According to HSE06, At1 Gd1 Te1 (Pmmn, no. 59) has a calculated direct band gap of 2.09 eV and a calculated band gap in the presence of spin-orbit coupling of 1.54 eV.
At the HSE06 level, As4 Cs2 Mg3 Si1 (C222, no. 21) shows a calculated direct band gap of 1.95 eV and a calculated band gap in the presence of spin-orbit coupling of 1.79 eV.